Simulation summary

loss of F⁻ from CF4 on gas-phase electron attachment to leave neutral CF3 by CCSD(T)//ωB97X-D3(BJ) (remark: not checked against measurements) -> thermochemical threshold energy at 0 K 2.22 eV
gas-phase EI fragmentation pathway GeO2 + e⁻ → GeO + O⁺ + 2e⁻ by B2GP-PLYP-D3(BJ)//ωB97X-D3(BJ) (remark: not checked against measurements) -> thermochemical threshold energy at 0 K 16.60 eV
the gas-phase dissociative ionization e⁻ + InMe(OtBu) → In(OtBu) + CH3⁺ + 2 e⁻ by B2GP-PLYP-D3(BJ)//ωB97X-D3(BJ) (remark: not checked against measurements) -> thermochemical threshold energy at 0 K 10.33 eV
dissociative (e,2e) reaction of gas-phase NI leading to I⁺ and atomic N by PBE0-D3(BJ)//ωB97X-D3(BJ) (remark: not checked against measurements) -> thermochemical threshold energy at 0 K 12.19 eV
the gas-phase dissociative electron attachment e⁻ + CHF2O → CHF2⁻ + O, parent molecule: difluoromethoxy radical by CCSD(T)//ωB97X-D3(BJ) (remark: not checked against measurements) -> thermochemical threshold energy at 0 K 3.48 eV
the gas-phase dissociative ionization e⁻ + WCl5(SMe2) → WCl4(SMe2) + Cl⁺ + 2 e⁻ by ωB97M-V//ωB97X-D3(BJ) (remark: not checked against measurements) -> thermochemical threshold energy at 0 K 15.47 eV
gas-phase ion-pair formation e⁻ + SiCpH2 → SiH2⁺ + Cp⁻ + e⁻ by CCSD(T)//ωB97X-D3(BJ) (remark: not checked against measurements) -> thermochemical threshold energy at 0 K 9.34 eV
gas-phase dissociative electron attachment e⁻ + GePhCl3 → GeCl3 + Ph⁻ by ωB97M-V//ωB97X-D3(BJ) (remark: not checked against measurements) -> thermochemical threshold energy at 0 K 2.61 eV
Fe(CO)3⁻ formation from gaseous Fe(CO)3(PH3) by electron-induced dipolar dissociation with loss of PH3⁺ by PBE0-D3(BJ)//ωB97X-D3(BJ) (remark: not checked against measurements; a ground state's spin is unsure) -> thermochemical threshold energy at 0 K 9.36 eV
gas-phase dissociative ionization e⁻ + GeEt3Cl → GeEt3⁺ + Cl + 2 e⁻ by r²SCAN-D4//ωB97X-D3(BJ) (remark: not checked against measurements) -> thermochemical threshold energy at 0 K 10.59 eV
gas-phase DEA reaction C2F6 + e⁻ → C2F5⁻ + F, parent molecule: hexafluoroethane by PBE0-D3(BJ)//ωB97X-D3(BJ) (remark: not checked against measurements) -> thermochemical threshold energy at 0 K 3.56 eV
dissociative ionization of gas-phase OsS3 by electron impact to give OsS2⁺ + S + 2e⁻ by PBE0-D3(BJ)//ωB97X-D3(BJ) (remark: not checked against measurements) -> thermochemical threshold energy at 0 K 13.52 eV
the gas-phase dissociative ionization e⁻ + CuCl(C2H4) → Cu(C2H4) + Cl⁺ + 2 e⁻ by r²SCAN-D4//ωB97X-D3(BJ) (remark: not checked against measurements) -> thermochemical threshold energy at 0 K 18.38 eV
electron-impact fragmentation of CClBr2 gas into the cation CClBr⁺ and the atomic anion Br⁻ by ωB97M-V//ωB97X-D3(BJ) (remark: not checked against measurements) -> thermochemical threshold energy at 0 K 7.92 eV
gas-phase dissociative ionization e⁻ + RhCp(CO)(PH3) → RhCp(PH3)⁺ + CO + 2 e⁻ by r²SCAN-D4//ωB97X-D3(BJ) (remark: not checked against measurements) -> thermochemical threshold energy at 0 K 8.83 eV
gas-phase ion-pair formation e⁻ + SiH2(OSiMe3) → SiH2⁻ + OSiMe3⁺ (rearranged) + e⁻ by CCSD(T)//ωB97X-D3(BJ) (remark: not checked against measurements) -> thermochemical threshold energy at 0 K 9.47 eV
the gas-phase dissociative electron attachment e⁻ + MoSF → MoS + F⁻ by ωB97M-V//ωB97X-D3(BJ) (remark: not checked against measurements) -> thermochemical threshold energy at 0 K 2.32 eV
gas-phase ion-pair formation e⁻ + SnCl2(NCMe) → SnCl2⁻ + MeCN⁺ + e⁻, NCMe: acetonitrile by CCSD(T)//ωB97X-D3(BJ) (remark: not checked against measurements) -> thermochemical threshold energy at 0 K 11.14 eV
the gas-phase dissociative ionization e⁻ + MoF3 → MoF2 + F⁺ + 2 e⁻ by ωB97M-V//ωB97X-D3(BJ) (remark: not checked against measurements) -> thermochemical threshold energy at 0 K 22.88 eV
gas-phase DEA reaction RuO3 + e⁻ → RuO2⁻ + O by B2GP-PLYP-D3(BJ)//ωB97X-D3(BJ) (remark: not checked against measurements) -> thermochemical threshold energy at 0 K 2.68 eV
gas-phase dissociative ionization e⁻ + AlMe2(dmae) → AlMe2 + dmae⁺ (rearranged) + 2 e⁻, dmae: 2-dimethylaminoethoxo by PBE0-D3(BJ)//ωB97X-D3(BJ) (remark: not checked against measurements) -> thermochemical threshold energy at 0 K 10.58 eV
the gas-phase dissociative electron attachment e⁻ + Mo(NtBu)2H → Mo(NtBu)H + NtBu⁻ by PBE0-D3(BJ)//ωB97X-D3(BJ) (remark: not checked against measurements; the double hybrid and the other functionals disagree) -> thermochemical threshold energy at 0 K 4.43 eV
gas-phase dissociative ionization e⁻ + TiMeCl → TiMe + Cl⁺ + 2 e⁻ by B2GP-PLYP-D3(BJ)//ωB97X-D3(BJ) (remark: not checked against measurements) -> thermochemical threshold energy at 0 K 17.87 eV
loss of F⁻ from GaHFCl on gas-phase electron attachment to leave neutral GaHCl by B2GP-PLYP-D3(BJ)//ωB97X-D3(BJ) (remark: not checked against measurements) -> thermochemical threshold energy at 0 K 2.09 eV